Task: estimate the DFT-r2SCAN result for CaNi2Si2 [I4/mmm, no. 139].
Answer: density 4.69 g/cm3, atomisation energy per atom 4.80 eV/atom and DOS(E_F) 0.54 per eV per atom

Task: estimate the DFT-r2SCAN result for Gd2WO6 [Ccce].
Answer: density 8.20 g/cm3 and atomisation energy per atom 6.89 eV/atom